Ca2Pd3AuSi4 (C222, orthorhombic); PET-MAD-S 1.6 (machine-learned potential); polycrystalline transverse sound velocity 2.534 km s⁻¹; θ_D from elastic constants 324.1 K
PbPTe3 (R-3, rhombohedral), two-dimensional structure, 1-layer-thick film; HSE06@PBE; computed E_g (direct) 1.788 eV
Sn2GeSiO8 (P2/m, monoclinic); PBEsol; formation energy -1.9 eV atom⁻¹
SnPb3Ge4 (Amm2, orthorhombic); LDA; mean atomic volume 30 Å3/atom
Mn2IrPd (C2/m, monoclinic), neutral Mn-site vacancy (VMn), 32 atoms per supercell; PBEsol; average outward relaxation of the first-neighbor shell around the defect -0.016 Å; largest host-atom relaxation distance 0.060 Å
NbCoSn (I-4m2), Pt substituting for Co, under -1.5% of biaxial strain in the (001) plane, 1 in 8; SevenNet-l3i5+D3(BJ) (machine-learned potential); substitutional energy -0.4 eV
ordered Cd0.5Hg0.5S (P3m1, trigonal); PBEsol; a-axis lattice constant 4.150 Å; unit cell dimension c 6.750 Å; crystallographic density D_x 6.220 g/cm³; average nearest-neighbor distance 2.534 Å; minimum interatomic distance 2.528 Å
ordered Zn0.25Cd0.75Se (I-42m, tetragonal), two-dimensional structure, 3-layer slab; PBE+D3(BJ); electron affinity (EA) 4.6 eV
CuSe (P4/nmm, tetragonal), two-dimensional structure, 3-layer slab; LDA (VWN); density of states within about 0.2 eV of the Fermi energy 0.673 states/eV per atom
In2Ga4AlAuSb8 (Cm); PET-MAD-S 1.6 (machine-learned potential); mean atomic volume 30 Å3/atom
(0001)-oriented Mg2Pt3O8 surface (R-3m, rhombohedral), 14.5-Å-thick slab; PBEsol; valence band maximum below the vacuum level 6.7 eV
FeSb3 (Im-3, cubic), Fe-site Cu (CuFe), site fraction 1/8; PBEsol (remark: doubtful); density of states within about 0.4 eV of the Fermi energy 0.604 states/eV per atom; spin polarization near the Fermi level -46.74 %; total magnetic moment per cell 4.435 μ_B